Calculated properties

crystal  symmetry  functional  calculated smallest direct gap [eV]  calculated Eg (with SOC) [eV]  calculated density [g/cm^3]  energy relative to competing phases [meV/atom]
Ga4SeS3  P-3m1, #164  HSE  2.80  2.77  3.64  9